Simulation summary

1. AlAsSb (Sb content 25%)/AlAsSb (Sb content 56.25%) heterojunction, pseudomorphic on InP(001): HSE06 with spin–orbit coupling conduction band lineup (AlAs0.4375Sb0.5625 measured from AlAs0.75Sb0.25) 0.158 eV
2. SiGe (Ge content 50%)/GeSn (Sn content 12.5%) heterojunction, pseudomorphic on Ge(001): HSE06 with spin–orbit coupling (remark: the electron barrier from the first layer into the second missed its lab check) conduction band lineup (Ge0.875Sn0.125 measured from Si0.5Ge0.5) 0.291 eV, calculated bandgap of Ge0.875Sn0.125 0.461 eV
3. In0.1875Ga0.8125As0.1875Sb0.8125/InPSb (Sb content 31.25%) heterojunction, pseudomorphic on GaSb(001): HSE06 with spin–orbit coupling conduction band lineup (InP0.6875Sb0.3125 measured from In0.1875Ga0.8125As0.1875Sb0.8125) -0.150 eV, calculated bandgap of InP0.6875Sb0.3125 0.573 eV
4. InP/AlPSb (Sb content 50%) heterojunction, pseudomorphic on InP(001): HSE06 with spin–orbit coupling (remark: the electron barrier from the first layer into the second and hole barrier from the first layer into the second missed their lab checks) conduction band lineup (AlP0.5Sb0.5 measured from InP) 0.420 eV